Computed values

According to HSE, a neutral Bi interstitial (Bi_i) in BiPtBaO6 (P312) (pure-element reservoirs, 27-atom supercell) (remark: doubtful: it includes the strain energy of another functional's geometry) has a defect formation enthalpy ΔHf of -4.95 eV.

According to GGA-PBEsol, neutral antisite P on the Ru sublattice (PRu) in RuTaP (Pnma) (pure-element reservoirs, 24-atom supercell) has a defect formation enthalpy ΔHf of 2.95 eV.

At the r²SCAN level, neutral antisite Mg on the Zn sublattice (MgZn) (site 2 of 2) in Zn2MgO3 (Pmn21) (pure-element reservoirs, 48-atom supercell) shows a defect formation enthalpy ΔHf of -2.41 eV.

At the r2SCAN+D3(BJ) level, a neutral vacancy on the H sublattice (VH) (site 1 of 2) in Y2H2BrI3 (P3m1) (pure-element reservoirs, 32-atom supercell) shows a defect formation enthalpy ΔHf of 1.12 eV.

According to MACE-MPA-0 (machine-learned potential), a neutral Cu interstitial (Cu_i) in CdK4Br6 (R-3c) (pure-element reservoirs, 44-atom supercell) has a defect formation enthalpy ΔHf of 1.48 eV.

At the r²SCAN level, a neutral C interstitial (C_i) in ScLiC2O6 (R-3) (pure-element reservoirs, 30-atom supercell) shows a defect formation enthalpy ΔHf of 4.55 eV.

According to mBEEF, a neutral vacancy on the W sublattice (VW) (site 1 of 2) in hP16-WB3 (P63/mmc) (B-rich case, periodic cell with 48 atoms) (remark: doubtful: it includes the strain energy of another functional's geometry) has a defect formation enthalpy ΔHf of 4.76 eV.

According to HSE, a neutral Y-on-Mg antisite in MgY3Zn4 (R-3m) (32-atom cell, from the pure elements) (remark: doubtful: it includes the strain energy of another functional's geometry) has a defect formation enthalpy ΔHf of -0.06 eV.

At the PET-OMat-S (machine-learned potential) level, a neutral vacancy on the Mn sublattice (VMn) in MnCr5Si2 (P-4m2) (pure-element reservoirs, 32-atom supercell) shows a defect formation enthalpy ΔHf of 2.49 eV.

According to HSE, a neutral vacancy on the La sublattice (VLa) in Zn2Au2La (I4/mmm) (pure-element reservoirs, 25-atom supercell) (remark: doubtful: it includes the strain energy of another functional's geometry) has a defect formation enthalpy ΔHf of 3.74 eV.

At the GGA-PBEsol level, a neutral B interstitial (B_i) in Sn3GaZn4Sr2 (P-4m2) (pure-element reservoirs, 30-atom supercell) shows a defect formation enthalpy ΔHf of 2.49 eV.

At the GGA-PBEsol level, a neutral B interstitial in Y5Co2Cu (Fmmm) (32-atom cell, from the pure elements) (remark: doubtful: it relaxed to a cell whose proportions differ from the given one's by over 8%) shows a defect formation enthalpy ΔHf of 0.23 eV.